Simulation summary

* Sr2MgWO6 (I4/m), at 10 GPa: DFT (PBE) (remark: doubtful) reciprocal of the direction-averaged inverse hole effective mass 1.887 m_0